monoclinic MgIn2(P2S6)2 [#3]; r2SCAN+rVV10; formation enthalpy: -0.59 eV per atom
monoclinic Mg3Be8Al6Ge2N16 [#12]; r²SCAN; formation enthalpy: -1.14 eV per atom
monoclinic ordered Cs0.5K0.5Sc4Zr3N8 [#10]; r²SCAN; average volume per atom: 12.8 Å3/atom
tetragonal Sr2CuTeF3 [#129]; r²SCAN; calculated band gap Eg: 2.10 eV
(011)-oriented orthorhombic HfSnO4 surface [#18]; r²SCAN; E_surf: 1.61 J/m2
VOsIrZn [R-3m]; r²SCAN; magnetic moment per atom: 0.00 μB/atom
trigonal Ba2Sc10Mg6Zr14SiC19 [#164]; r²SCAN; D_calc: 4.46 g/cm³; formation energy ΔEcp relative to the most competing phases: 49 meV atom⁻¹; E_coh per atom: 6.16 eV per atom; DOS at the Fermi level: 0.28 per eV per atom
trigonal Li5B6C6 [#162]; r²SCAN; magnetic moment per atom: 0.00 μB/atom